TiZrIn [I4mm], lattice parameters set to ScZrIn values by r2SCAN+SOC -> DOS near E_F (about ±0.2 eV) 0.714 states/eV per atom, avg. Fermi velocity v_F 3.399 10⁵ m/s
TiCr5 [C2/m], -2.4% equibiaxial strain in (010), other strain components zero by DFT-PBEsol -> DOS near E_F (about ±0.2 eV) 0.610 states/eV per atom, strain energy per atom 23.98 meV per atom, mean in-plane stress (negative in compression) -14.46 GPa
Sn2Se [P63/mmc] by DFT-PBEsol (remark: doubtful) -> DOS near E_F (about ±0.2 eV) 0.398 states/eV per atom
Hf4AlB2Te [P-6m2] by DFT-HSE06 -> DOS near E_F (about ±0.2 eV) 0.332 states/eV per atom
TbCu2Al3 [P6/mmm] by DFT-HSE06 -> DOS near E_F (about ±0.2 eV) 0.205 states/eV per atom, spin polarization near the Fermi level 9.85 %, largest local magnetic moment (spin contribution) 6.118 μ_B
TaNbVW [F-43m] by DFT (LDA) -> DOS near E_F (about ±0.2 eV) 1.137 states/eV per atom, avg. Fermi velocity v_F 5.318 10⁵ m/s
TiPb [Cmcm] by DFT (LDA) -> DOS near E_F (about ±0.2 eV) 0.740 states/eV per atom, avg. Fermi velocity v_F 2.110 10⁵ m/s
CsVTe3 [C2221], lattice parameters set to CsVSe3 values by DFT (LDA) -> DOS near E_F (about ±0.2 eV) 0.298 states/eV per atom
Zr2Co2NiPd [C2/m] by PBEsol+SOC -> DOS near E_F (about ±0.2 eV) 1.183 states/eV per atom
InSi2 [R-3m] by HSE12s -> DOS near E_F (about ±0.2 eV) 0.224 states/eV per atom, avg. Fermi velocity v_F 13.43 10⁵ m/s
CuIn2 [Fm-3m] by LDA (VWN) -> DOS near E_F (about ±0.2 eV) 0.345 states/eV per atom, avg. Fermi velocity v_F 12.60 10⁵ m/s
TaTi2Ru [P4/mmm], lattice parameters set to ZrTi2Ru values by DFT-PBEsol -> DOS near E_F (about ±0.2 eV) 0.909 states/eV per atom, avg. Fermi velocity v_F 3.600 10⁵ m/s, direction-averaged ω_p 4.716 eV, basal-plane Drude plasma energy ħω_p 5.287 eV, Drude plasma frequency for light polarized along c 3.288 eV, directionally averaged resistivity–mean free path product 9.501 10⁻¹⁶ Ω m²
Au2HgGeTe4 [I-42m], -1% [100] uniaxial strain by r2SCAN+SOC -> DOS near E_F (about ±0.2 eV) 0.099 states/eV per atom
Mo3W5 [Cmmm] by DFT-PBEsol -> DOS near E_F (about ±0.2 eV) 0.481 states/eV per atom
SiC [Cm], at 3 GPa by TM -> DOS near E_F (about ±0.2 eV) 0.163 states/eV per atom
Ti2Co [I4/mmm], at p = 4 GPa by DFT-r2SCAN -> DOS near E_F (about ±0.2 eV) 0.753 states/eV per atom, avg. Fermi velocity v_F 3.451 10⁵ m/s, spin polarization near the Fermi level 1.27 %, largest local magnetic moment (spin contribution) 1.194 μ_B
In2BAlAs4 [R3m] by DFT-PBEsol -> DOS near E_F (about ±0.2 eV) 0.047 states/eV per atom
Pb4Ge3Sn [P3m1] by SCAN -> DOS near E_F (about ±0.2 eV) 0.266 states/eV per atom
NbNi2Mg [P4/mmm], on the lattice of NbNi2In by DFT-r2SCAN -> DOS near E_F (about ±0.2 eV) 0.562 states/eV per atom, avg. Fermi velocity v_F 3.892 10⁵ m/s, direction-averaged ω_p 4.205 eV, basal-plane Drude plasma energy ħω_p 4.221 eV, Drude plasma frequency for light polarized along c 4.173 eV, directionally averaged resistivity–mean free path product 13.62 10⁻¹⁶ Ω m²
Ba3GeN [Pm-3m], lattice parameters set to Ba3SnN values by HISS -> DOS near E_F (about ±0.2 eV) 1.264 states/eV per atom
VPt [P4/mmm] by DFT (LDA) -> DOS near E_F (about ±0.2 eV) 0.669 states/eV per atom, avg. Fermi velocity v_F 4.759 10⁵ m/s
Sn3Si4C3 [R3m], (0001)-plane biaxial strain: +3% by DFT-PBEsol (remark: doubtful) -> DOS near E_F (about ±0.2 eV) 0.184 states/eV per atom, strain energy per atom 13.11 meV per atom
LiMn3S4F2 [P-3m1], +1% uniaxial strain along [11-20] by DFT-r2SCAN -> DOS near E_F (about ±0.2 eV) 0.259 states/eV per atom, spin polarization near the Fermi level 95.53 %, largest local magnetic moment (spin contribution) 4.157 μ_B
V6MoW3 [Amm2], lattice parameters set to Nb6MoW3 values by r2SCAN+D3(BJ) -> DOS near E_F (about ±0.2 eV) 1.296 states/eV per atom
Ir3CuAl4 [P4/mmm], on the lattice of Co3CuAl4 by DFT-r2SCAN -> DOS near E_F (about ±0.2 eV) 0.177 states/eV per atom
AuRh3 [P-6m2], lattice parameters set to IrRh3 values by DFT (LDA) -> DOS near E_F (about ±0.2 eV) 1.540 states/eV per atom, avg. Fermi velocity v_F 3.094 10⁵ m/s
Mg6Pd2Al [P-3m1] by HISS -> DOS near E_F (about ±0.2 eV) 0.223 states/eV per atom
Zr2SiAsTe2 [P-4m2], +2.25% equibiaxial strain in (001), other strain components zero by HSE06+D3(BJ) -> DOS near E_F (about ±0.2 eV) 0.200 states/eV per atom, strain energy per atom 15.98 meV per atom, mean in-plane stress (negative in compression) 5.089 GPa
Ti2PtRe [P4/mmm] by DFT-PBEsol -> DOS near E_F (about ±0.2 eV) 0.626 states/eV per atom, avg. Fermi velocity v_F 4.052 10⁵ m/s, direction-averaged ω_p 4.707 eV, basal-plane Drude plasma energy ħω_p 4.300 eV, Drude plasma frequency for light polarized along c 5.431 eV, directionally averaged resistivity–mean free path product 10.52 10⁻¹⁶ Ω m²
Hf4CuZnN2 [P-6m2], lattice parameters set to Hf4AuZnN2 values by DFT-PBEsol -> DOS near E_F (about ±0.2 eV) 0.594 states/eV per atom
LaCu2Ga3 [P6/mmm], -0.8% biaxial strain in the (10-10) plane by DFT-HSE06 -> DOS near E_F (about ±0.2 eV) 0.248 states/eV per atom, strain energy per atom 1.156 meV per atom, mean in-plane stress (negative in compression) -1.159 GPa
W3Ge [P4/mmm] by WC -> DOS near E_F (about ±0.2 eV) 0.824 states/eV per atom, avg. Fermi velocity v_F 4.557 10⁵ m/s